Task: estimate the PET-MAD-S 1.6 (machine-learned potential) result for SrCaNI [P6₃mc].
Answer: softest optical mode frequency at q = 0 (negative if unstable) 49.41 cm⁻¹

Task: estimate the DFT-HSE06 result for HfRu2In [Fm-3m].
Answer: N(E) within ~0.2 eV of E_F 0.618 states/eV per atom and average v_F 4.362 10⁵ m/s

Task: estimate the DFT (LDA) result for AuAlS₂ [I4̄2d].
Answer: E_form -0.69 eV atom⁻¹

Q: What does DFT-r2SCAN give for YPd2As2 [P-3m1]?
A: The N(E) within ~0.2 eV of E_F is 0.594 states/eV per atom, the direction-averaged Drude plasma frequency is 4.588 eV, the ω_p (basal plane) is 4.630 eV, the c-axis Drude plasma frequency is 4.504 eV, the directionally averaged resistivity–mean free path product is 13.90 10⁻¹⁶ Ω m² and the ρλ perpendicular to the c-axis is 13.55 10⁻¹⁶ Ω m².